At the PBEsol ΔSCF on r2SCAN+rVV10 geometries level, a C atom (in C6H10; bonded to 2 C, and to O of the surface) of reacted 3-hexyne (inserted into a surface Si-O bond) on dried a-SiO2 slab with a free OH coverage of 1.4 nm⁻² and strained Si exposed at the surface (coverage = 0.69/nm2) (remark: its lab check passed, but had no case like this; one small patch, and a learned potential made the glass; the surface is metastable, as it has a lower form; other products may be lower) shows a C 1s binding energy (referenced to the vacuum level of the adsorbate-free surface, calibrated to one measured line) of 291.94 eV.
According to r2SCAN, an O atom (bonded to 1 Ga and 3 Zn; 3.14 Å from the defect) at interstitial H (charge +1; as a hydroxyl; nearest metals Ga at 2.5 Å, Ga at 2.6 Å, In at 2.6 Å, Ga at 2.9 Å and Zn at 3.1 Å) in InGaZnO4 in the amorphous state (remark: such values missed their lab check; a learned potential made the glass) has a ¹⁷O NMR quadrupolar coupling parameter C_Q of 3.35 MHz and an asymmetry parameter η of the electric field gradient tensor of 0.35.
At the r2SCAN+rVV10 level, the reaction Ta(NtBu)(NMe2)3 → C10H26N4Ta* + H* (by C-H scission; Ta(NtBu)(NMe2)3 = (tert-butylimido)tris(dimethylamido)tantalum) at a full inhibitor layer of butanethiol (bound by BuSH → C4H9* + S* + ½ H2; 2.7 per nm²), less one molecule per cell, on clean (110) surface of tungsten (1.48 nm² surface unit cell) (remark: an unconfirmed saddle; the inhibitors move aside, over an unknown barrier) shows a C–H distance between the reacting atoms in the transition state of 1.26 Å, a H–W distance between the reacting atoms in the transition state of 1.83 Å and a C–W distance between the reacting atoms in the transition state of 2.51 Å.
At the PBEsol level, a Ga substitutional on Zr (GaZr) in cubic zirconium mononitride (remark: not checked against measurements) shows an Ω_rel of -2.6 Å³, a slope of the defect formation energy versus biaxial strain in the (001) plane (tensile positive) of 71 meV/% and a dE_f/dε (uniaxial stress ∥ [100], tensile ε > 0) of 30 meV/%.
According to scalar-relativistic Hartree-Fock, an isolated neutral Cr–Br atom pair (lowest electronic state found, relative to the separated-atom limit) (remark: not checked against measurements) has an energy relative to the separated atoms at R = 2 Å of -0.740 eV.
According to HSE06, diffusion of interstitial Si in CuAu-I ordered In0.5Ga0.5As [P-4m2] (an ordered alloy, path: the lowest for long-range travel within one plane, charge +2) (remark: a rival form or path lies close; not checked against measurements) has a migration volume ΔV_m = ∂E_m/∂P of 5.8 Å³, a rate of change of the diffusion barrier with equibiaxial tensile strain in the (001) plane of -91 meV/%, a minimum strain derivative of the migration barrier over orientations, for tensile strain under uniaxial stress along [100] of the tetragonal cell of -103 meV/% and a maximum strain derivative of the migration barrier over orientations, for tensile strain under uniaxial stress along [100] of the tetragonal cell of 14 meV/%.
At the r2SCAN + SOC + Boltzmann transport with a constant mean free path level, NbNi3 [Pmmn] (r2SCAN structure, axes a < c < b) (remark: not checked against measurements) shows a transverse orbital magnetoresistance ratio averaged over three axes for field times mean free path of 100 T nm of 1.2 %, a transverse orbital magnetoresistance ratio averaged over three axes for field times mean free path of 1000 T nm of 38 %, an orbital Δρ/ρ (B ∥ I, three-axis average, Bℓ = 100 T nm) of 0.32 % and an orbital Δρ/ρ (B ∥ I, three-axis average, Bℓ = 1000 T nm) of 7.4 %.
According to HSE06 on r2SCAN geometries, GaN (P63mc) with Si on 6.25% of the Ga sites (2.7×10²¹ cm⁻³) (periodic array of neutral dopants, at the undoped r2SCAN lattice, no spin-orbit coupling) (remark: not checked against measurements) has a free electrons per dopant of 1 and a calculated undoped host band gap of 3.199 eV.
According to PBEsol, the solute Sn on the (0001) surface of Ru [P63/mmc] (unreconstructed, with the A step (close-packed, with a square microfacet), on the vicinal (01-19) surface with terraces 10.5 Å wide on average, between A and B steps in turn, one Sn per 8.1 Å of step) (remark: not checked against measurements) has an energetic preference for the best step site over the best terrace site (positive for accumulation at steps) of 0.39 eV, a change in step formation energy per unit length when Sn moves from a terrace site to a step site of -48 meV/Å, a base-10 logarithm of the occupation of the most favourable step site relative to the most favourable terrace site (dilute Boltzmann approximation, 25 °C) of 6.6, a base-10 logarithm of the occupation of the most favourable step site relative to the most favourable terrace site (dilute Boltzmann approximation, 200 °C) of 4.2 and a base-10 logarithm of the occupation of the most favourable step site relative to the most favourable terrace site (dilute Boltzmann approximation, 400 °C) of 2.9.
At the transition-state theory on ωB97M-V//PBE0-D3(BJ) level, the gas-phase reaction Hf(NEtMe)(OMe)3 → HfH(OMe)3 + MeN=CHMe (remark: not checked against measurements; the saddle lies below the separated products) shows a lg(k∞/s⁻¹) at T = 200 °C of -5.9, a lg(k∞/s⁻¹) at T = 300 °C of -2.7 and a lg(k∞/s⁻¹) at T = 400 °C of -0.3.
At the r2SCAN+rVV10//rev-vdW-DF2 level, the reaction iPr-amd* → CH3CH(CH3)NC(CH3)NC(CH3)CH3* + H* on Ni-terminated δ-Ni2Si(100) (axes b < a < c) (iPr-amd: N,N'-diisopropylacetamidinate) (remark: not checked against measurements) shows a Δ_rE for separately adsorbed species of 0.11 eV.
According to HSE06 + one-dimensional multiphonon theory, a vacancy of O in α-Al2O3 [R-3c] (net spin 0 μB at charge +2 and 1 μB at charge +1) (remark: other routes probably dominate; such values missed their lab check badly, and real capture can be far faster) has a direct nonradiative multiphonon electron capture cross section at room temperature, initial charge state +2 of 7.2e-24 cm², a direct nonradiative multiphonon electron capture cross section at T = 150 K, initial charge state +2 of 2.4e-24 cm², a direct nonradiative multiphonon electron capture cross section at T = 450 K, initial charge state +2 of 6.6e-23 cm², a C_n (300 K, direct multiphonon capture, defect charge q = +2 before capture) of 1.4e-16 cm³/s and an E_σ for electron capture near 300 K, initial charge state q = +2 of 0.10 eV.